DFT results

When InAl4Sb2P3 [Cm] is calculated with MS-B86bl, the energy of mixing from InAl4Sb5 and InAl4P5 in the Cm structure is 53.45 meV/atom.